Calculated properties

[DFT-r2SCAN] Mo4W3 (space group I4/mmm, #139), neutral Mo-site vacancy (VMo) (site 1 of 2), Mo-rich limit, 35-atom supercell: formation energy E_f = 3.46 eV
[DFT-PBEsol] Cd10SSe5Te4 (space group P1, #1), neutral Se-site vacancy (VSe) (site 5 of 5), 40 atoms per supercell, pure elements as reference: formation energy E_f = 2.42 eV
[PET-MAD-S 1.6 (machine-learned potential)] OsSi3Th (space group I4mm, #107), neutral antisite Th on the Os sublattice (ThOs), 25 atoms per supercell, pure elements as reference: formation energy E_f = 4.57 eV
[DFT-PBEsol] LaLuSc2Se6 (space group P3m1, #156), neutral Sc-site vacancy (VSc) (site 2 of 2), 30 atoms per supercell, pure elements as reference: formation energy E_f = 5.78 eV
[DFT-r2SCAN] C4NbTa2Ti (space group P4/mmm, #123), neutral antisite Ti on the Ta sublattice (TiTa), 32 atoms per supercell, pure elements as reference: formation energy E_f = -0.69 eV
[DFT-HSE06] C2Hf5N4Ti (space group P-3m1, #164), neutral Hf-site vacancy (VHf) (site 1 of 3), 36 atoms per supercell, pure elements as reference (remark: doubtful: it includes the strain energy of another functional's geometry): formation energy E_f = 5.23 eV
[DFT-HSE06] LiO8Sb3 (space group P2_1/c, #14), neutral Li-site vacancy (VLi), 48 atoms per supercell, pure elements as reference (remark: doubtful: it includes the strain energy of another functional's geometry): formation energy E_f = 7.21 eV
[DFT-HSE06] MoNbW4 (space group P3m1, #156), neutral W-site vacancy (VW) (next to 3 Mo, 2 Nb and 3 W), 36 atoms per supercell, pure elements as reference (remark: doubtful: it includes the strain energy of another functional's geometry): formation energy E_f = 4.10 eV
[mBEEF] Rh3Ga4 (space group R-3m), neutral Ga vacancy (11-fold site), 28-atom cell, Rh-rich (remark: doubtful: it includes the strain energy of another functional's geometry): formation energy E_f = 1.12 eV
[MACE-MPA-0 (machine-learned potential)] Al2Ga5InN8 (space group P3m1, #156), neutral N-site vacancy (VN) (site 3 of 8), 48 atoms per supercell, pure elements as reference: formation energy E_f = 3.39 eV
[DFT-HSE06] Ti2Al (space group P63/mmc), neutral Ti vacancy (14-fold site), 36-atom cell, Al-rich (remark: doubtful: it includes the strain energy of another functional's geometry): formation energy E_f = 1.73 eV
[DFT-r2SCAN] Al2CuMgPd2Y3 (space group Amm2, #38), neutral Y-site vacancy (VY) (site 2 of 2), 36 atoms per supercell, pure elements as reference: formation energy E_f = 3.21 eV
[LAK] Si3C (space group P-3m1), neutral Si vacancy (next to 4 Si), 32-atom cell, Si-rich (remark: doubtful: it includes the strain energy of another functional's geometry): formation energy E_f = 0.89 eV
[DFT-r2SCAN] CuC4N2H4Cl2, neutral Cl-site vacancy (VCl) in a sheet, 26 atoms per supercell, pure elements as reference: formation energy E_f = 1.50 eV
[DFT-PBEsol] AlAsGa3N3 (space group Pm, #6), neutral N-site vacancy (VN) (site 4 of 6), 32 atoms per supercell, pure elements as reference (remark: doubtful): formation energy E_f = 2.17 eV
[DFT-PBEsol] GeSe6Sn5 (space group C2/m, #12), neutral Se-site vacancy (VSe) (site 1 of 2), 36 atoms per supercell, pure elements as reference (remark: doubtful: the cell's symmetry or starting geometry may have kept it from a lower structure): formation energy E_f = 2.13 eV
[DFT-PBEsol] Cd3MgO6Zn2 (space group R3, #146), neutral O-site vacancy (VO) (site 1 of 4), 24 atoms per supercell, pure elements as reference: formation energy E_f = 2.21 eV
[DFT-HSE06] Ag2SSe3SiSr (space group P1, #1), neutral Se-site vacancy (VSe) (site 1 of 3), 32 atoms per supercell, pure elements as reference: formation energy E_f = 2.05 eV
[DFT-r2SCAN] CoCu2Pt9 (space group P4/mmm, #123), neutral Pt-site vacancy (VPt) (site 4 of 4), 48 atoms per supercell, pure elements as reference: formation energy E_f = 1.59 eV
[r2SCAN-L] Zr2PdAu3 (space group P4mm), neutral Pd-on-Au antisite (next to 5 Au and 5 Zr), 24-atom cell, from the pure elements (remark: doubtful: it includes the strain energy of another functional's geometry): formation energy E_f = -0.53 eV
[MACE-MPA-0 (machine-learned potential)] FeNi12Pt3 (space group I4/mmm, #139), neutral Ni-site vacancy (VNi) (next to 2 Fe, 8 Ni and 2 Pt), 32 atoms per supercell, pure elements as reference: formation energy E_f = 1.49 eV
[r2SCAN+SOC] Cd4Hg3ZnS8 (space group Pm), neutral Hg vacancy (site 1 of 3), 32-atom cell, from the pure elements (remark: doubtful: it includes the strain energy of another functional's geometry): formation energy E_f = 2.95 eV
[DFT-r2SCAN] Ca3MnN3 (space group Cmcm), neutral N vacancy (6-fold site), 56-atom cell, from the pure elements: formation energy E_f = 3.67 eV
[r2SCAN+D3(BJ)-ATM] Cs2BrClF2 (space group I4mm), neutral Cs vacancy (site 2 of 2), 30-atom cell, from the pure elements: formation energy E_f = 6.07 eV
[DFT-r2SCAN] Bi3Mg4 (space group I-43d, #220), neutral C in an interstitial position (C(i)), Bi-rich limit, 28-atom supercell: formation energy E_f = 2.36 eV
[DFT-PBEsol] AlIrSc2 (space group P4/mmm, #123), neutral Al-site vacancy (VAl), 32 atoms per supercell, pure elements as reference: formation energy E_f = 1.68 eV
[OFR2] Al4IrNi2Ru (space group R-3m, #166), neutral antisite Al on the Ir sublattice (AlIr), 32 atoms per supercell, pure elements as reference (remark: doubtful: it includes the strain energy of another functional's geometry): formation energy E_f = 2.25 eV
[SevenNet-l3i5 (machine-learned potential)] Pd6Sn2P (space group P31m), neutral Pd vacancy (10-fold site), 27-atom cell, from the pure elements: formation energy E_f = 0.79 eV
[r2SCAN+rVV10] GeO4Ti (space group Cm, #8), neutral O-site vacancy (VO) (site 1 of 8), 36 atoms per supercell, pure elements as reference: formation energy E_f = 4.55 eV
[r2SCAN+D3(BJ)-ATM] CsHg2InTe4 (space group I222), neutral Hg interstitial, 32-atom cell, from the pure elements (remark: doubtful: it includes the strain energy of another functional's geometry): formation energy E_f = -0.06 eV
[MS0] AlInPSb (space group P2_1/m, #11), neutral antisite In on the Al sublattice (InAl), 32 atoms per supercell, pure elements as reference (remark: doubtful: it includes the strain energy of another functional's geometry): formation energy E_f = 0.99 eV
[rev-vdW-DF2] Ti7Al6 (space group R-3m), neutral Ti vacancy (15-fold site), 52-atom cell, Al-rich (remark: doubtful: it includes the strain energy of another functional's geometry): formation energy E_f = 2.93 eV